Computed values

PBEsol run on AgLiTe(110) (space group F4̄3m, cubic), 9.2 Å slab finished: mean nearest-neighbour distance = 2.753 Å, slab thickness d between the centres of the outermost atoms = 7.345 Å, shortest interatomic contact = 2.723 Å
PBE run on B27 SiTi(001), 7.5 Å slab finished: mean nearest-neighbour distance = 2.461 Å, slab thickness d between the centres of the outermost atoms = 6.627 Å, shortest interatomic contact = 2.371 Å
PBE run on CGe₃(112̄0) (space group R3m, rhombohedral), 5.5 Å slab finished: mean nearest-neighbour distance = 2.105 Å, slab thickness d between the centres of the outermost atoms = 4.842 Å, shortest interatomic contact = 1.905 Å
r²SCAN run on RbNaF2 (space group P4/mmm), (110) surface, 10.6 Å film finished: mean nearest-neighbour distance = 2.450 Å, slab thickness d between the centres of the outermost atoms = 8.363 Å, shortest interatomic contact = 2.218 Å
LDA run on Si₄TaTi(010) (space group P2₁/m, monoclinic), 5.3 Å slab finished: mean nearest-neighbour distance = 2.462 Å, slab thickness d between the centres of the outermost atoms = 3.797 Å, shortest interatomic contact = 2.355 Å
PBE run on CN₂Ti₃(001) (space group Immm, orthorhombic), 9.1 Å slab finished: mean nearest-neighbour distance = 2.068 Å, slab thickness d between the centres of the outermost atoms = 7.464 Å, shortest interatomic contact = 2.022 Å
PBEsol run on CrB-type BaPb (space group Cmcm), (001) surface, 9.6 Å film finished: mean nearest-neighbour distance = 3.340 Å, slab thickness d between the centres of the outermost atoms = 7.425 Å, shortest interatomic contact = 3.017 Å
PBE run on CdZnTe2 (space group P3m1), (11-20) surface, 9.0 Å film finished: mean nearest-neighbour distance = 2.676 Å, slab thickness d between the centres of the outermost atoms = 7.453 Å, shortest interatomic contact = 2.600 Å
PBE+D3(BJ) run on SSeTa (space group R3m, rhombohedral), sheet, 4-layer stack finished: mean nearest-neighbour distance = 2.511 Å, geometric thickness (center to center of the outermost atoms) = 21.68 Å, average interlayer spacing = 6.141 Å
PBEsol run on IrO₂(100) (space group P4₂/mnm, tetragonal), 9.0 Å slab finished: mean nearest-neighbour distance = 1.946 Å, slab thickness d between the centres of the outermost atoms = 8.676 Å, shortest interatomic contact = 1.934 Å
PBEsol run on Sb₂Sn₂Te₅(010) (space group Cm, monoclinic), 12.4 Å slab finished: mean nearest-neighbour distance = 2.900 Å, slab thickness d between the centres of the outermost atoms = 10.20 Å, shortest interatomic contact = 2.823 Å
PBE run on NZr, (10-10) film, approx. thickness 8 Å, V instead of the outermost Zr finished: mean nearest-neighbour distance = 2.184 Å, geometric thickness (center to center of the outermost atoms) = 6.340 Å, substituent–host nearest-neighbor distance in the film = 2.098 Å
PBEsol run on CoGeNiSi(001) (space group P2₁/m, monoclinic), 17.6 Å slab finished: mean nearest-neighbour distance = 2.271 Å, slab thickness d between the centres of the outermost atoms = 16.30 Å, shortest interatomic contact = 2.233 Å
PBE run on Br₈CdHg₂Mg, sheet finished: mean nearest-neighbour distance = 2.770 Å, geometric thickness (center to center of the outermost atoms) = 3.190 Å, a-axis lattice constant = 8.090 Å, lattice parameter b = 14.10 Å, avg. distance from Cd to its 6 NNs = 2.825 Å, avg. distance from Mg to its 6 NNs = 2.728 Å
PBE+D3(BJ) run on GeSe₆Sn₂ (space group R3̄, rhombohedral), sheet, 2-layer stack finished: mean nearest-neighbour distance = 2.618 Å, geometric thickness (center to center of the outermost atoms) = 9.080 Å, average interlayer spacing = 5.952 Å
PBE run on Mg5S3Te2 (space group I-4m2), (100) surface, 4.3 Å film finished: mean nearest-neighbour distance = 2.490 Å, slab thickness d between the centres of the outermost atoms = 4.284 Å, shortest interatomic contact = 2.387 Å